First-principles data

* ordered Ba₀.₅Sr₀.₅Ca₂P₂ (C2/m): PET-MAD-S 1.6 (machine-learned potential) isotropic aggregate V_S 2.876 km/s, θ_D from the mean sound velocity 306.9 K
* intermetallic CrIr₅ (Amm2), (110) slab, thickness t = 3.4 Å: PBEsol electron work function 5.06 eV